Simulation summary

r²SCAN+U+rVV10 gives F₄FeGe in C2/c an average Bader charge of Fe of 1.60 e, an average Bader charge of Ge of 1.53 e and an average Bader charge of F of -0.78 e.
r2SCAN gives Ag₆AlGa₂ in P1̄ an average Bader charge of Ag of -0.19 e, an average Bader charge of Ga of 0.06 e and an average Bader charge of Al of 1.01 e.
r²SCAN+rVV10 gives Ti2Se3S in Pm an average Bader charge of Ti of 1.74 e, an average Bader charge of Se of -0.83 e and an average Bader charge of S of -0.98 e.
r2SCAN predicts that ScNi7 in P-6m2 has an average Bader charge of Sc of 1.47 e and an average Bader charge of Ni of -0.21 e.
r²SCAN+rVV10 predicts that C₆H₁₄Cl₄N₄ in Pnnm has an average Bader charge of C of 0.26 e, an average Bader charge of H of 0.44 e, an average Bader charge of N of -1.19 e and an average Bader charge of Cl of -0.75 e.
r²SCAN+U+rVV10 predicts that CuI₆MnRb₂ in Cm has an average Bader charge of Rb of 0.85 e, an average Bader charge of Cu of 0.49 e, an average Bader charge of Mn of 1.19 e and an average Bader charge of I of -0.56 e.
r2SCAN gives CaGaNi in P4/nmm an average Bader charge of Ca of 1.34 e, an average Bader charge of Ni of -0.60 e and an average Bader charge of Ga of -0.74 e.
r2SCAN gives PtRu₄Sc₅ in P4/mmm an average Bader charge of Sc of 1.51 e, an average Bader charge of Ru of -1.50 e and an average Bader charge of Pt of -1.55 e.
r²SCAN+rVV10 predicts that BaAl2Cl8 in P2/c has an average Bader charge of Ba of 1.64 e, an average Bader charge of Al of 2.46 e and an average Bader charge of Cl of -0.82 e.
r²SCAN+rVV10 predicts that Cs₂ScTe₄Y in P2/m has an average Bader charge of Cs of 0.75 e, an average Bader charge of Y of 1.87 e, an average Bader charge of Sc of 1.73 e and an average Bader charge of Te of -1.28 e.
r²SCAN+rVV10 gives Ca8Bi5S in I-4 an average Bader charge of Ca of 1.38 e, an average Bader charge of Bi of -1.89 e and an average Bader charge of S of -1.61 e.
r2SCAN predicts that LuNiGe2 in Immm has an average Bader charge of Lu of 1.65 e, an average Bader charge of Ni of -0.60 e and an average Bader charge of Ge of -0.53 e.
r²SCAN+rVV10 predicts that LaSe₃Zr in Cmcm has an average Bader charge of La of 1.77 e, an average Bader charge of Zr of 1.87 e and an average Bader charge of Se of -1.21 e.
r2SCAN gives MgAg2ZnIn in P3m1 an average Bader charge of Mg of 1.55 e, an average Bader charge of Ag of -0.92 e, an average Bader charge of Zn of 0.03 e and an average Bader charge of In of 0.26 e.
r2SCAN predicts that O₁₂Rb₂Sb₃U in R3̄m has an average Bader charge of Rb of 0.92 e, an average Bader charge of U of 3.05 e, an average Bader charge of Sb of 3.14 e and an average Bader charge of O of -1.19 e.
r2SCAN predicts that Al₉CuMg₄O₃₆Si₉ in P2 has an average Bader charge of Cu of 0.74 e, an average Bader charge of Mg of 1.78 e, an average Bader charge of Al of 2.58 e, an average Bader charge of Si of 3.35 e and an average Bader charge of O of -1.70 e.